Q: What does hybrid DFT (HSE06) give for C5H9N2O8Yb (C2221)?
A: The theoretical energy band gap is 4.82 eV.

Q: What does r²SCAN+rVV10 give for the gold niobium telluride AuNb2Te4 (C2/m)?
A: The mean Bader atomic volume of gold is 22.5 Å^3, the mean Bader atomic volume of niobium is 16.0 Å^3 and the mean Bader atomic volume of tellurium is 29.7 Å^3.

Task: estimate the hybrid DFT (HSE06) result for the sodium strontium manganese bromide Na2SrMnBr6 (R3).
Answer: theoretical energy band gap 4.95 eV

Task: estimate the DFT (r2SCAN) result for the Ca-Mg-Pd compound CaMgPd (P-62m).
Answer: formation energy -0.59 eV atom⁻¹